Computed values

Crystal; Symmetry; System; Functional; Remark; Isotropic ⁸⁹Y hyperfine coupling a [MHz]; Axial ⁸⁹Y hyperfine coupling b (A∥ = a + 2b) [MHz]
cubic Y2O3; Ia-3; vacancy of Y, charge +2, spin 3/2, on the Y site with 6 O at a mean 2.28 Å, about C2 symmetry, nucleus: Y with 6 O at 2.20 to 2.40 Å, 2.4 Å from the atom with the most spin, mean of 2 alike; PBEsol on HSE06 geometries; "the state is in doubt; the ground state is unsure; the isotropic part lacks core polarization"; 1.34; -0.18